Task: estimate the rev-vdW-DF2 on r²SCAN+rVV10 geometries result for one Ar guest atom on free-standing monolayer 1H-WSe2 with a top-and-bottom pair of V_Se (closest possible) (remark: r2SCAN+rVV10 missed its lab check on the few such cases measured).
Answer: physisorption energy (negative if bound) -0.147 eV

Task: estimate the HSE06 hybrid DFT result for Zn on Ge's site in rutile GeO2 in P42/mnm (charge +1, spin 3/2, about C2h symmetry, nucleus: O with 2 Ge at 1.86 Å and 1 Zn at 1.95 Å, 2.84 Å from the atom with the most spin, mean of 2 alike).
Answer: PAW-sphere p spin population of the atom 0.135 electrons

Task: estimate the ωB97M-V//r²SCAN+rVV10 result for the ligand transfer F* + SiBr4 → Br* + SiFBr3, which hands Br to a top Hf atom (originally bonded to 6 F) on (100) surface of HfF4 (surface area of 1.52 nm² per cell) (remark: r2SCAN+rVV10 missed its lab check on barriers; a more strongly bound state lies off this path; the product has a lower form).
Answer: maximum energy climb along the path through desorption, from any state to a later one 0.87 eV

Task: estimate the r²SCAN on HSE06 geometries result for the Zr_Hf-C_O associate in ferroelectric orthorhombic HfO2 (charge +1, spin 1/2, on the O site with 4 Hf at a mean 2.18 Å, about C1 symmetry, nucleus: Hf with 6 O at 2.05 to 2.24 Å and 1 C at 2.36 Å, 2.36 Å from the atom with the most spin) (remark: the electron may be partly the host's own; the isotropic part lacks core polarization).
Answer: ¹⁷⁷Hf Fermi contact hyperfine interaction 72.9 MHz and dipolar ¹⁷⁷Hf hyperfine coupling constant T (A∥ = a_iso + 2T) 7.34 MHz